At the r2SCAN+rVV10 level, a C atom (bonded to 2 F, and to O and Hf of the surface) of intact adsorbed CF2 on a-HfO₂ (6.7 OH/nm²) (coverage = 0.84/nm2) (remark: one small patch, and a learned potential made the glass; partly dissociated, with a bond stretched by over 18%; at best metastable, as a reacted form is lower; a bond of the surface opens) shows a shortest bond length C-F of 1.36 Å, a longest bond length C-F of 1.54 Å, a bond length C-O (to the surface) of 1.35 Å, a bond length C-Hf (to the surface) of 2.34 Å and a height above the adsorbate-free surface's top heavy atom of -1.9 Å.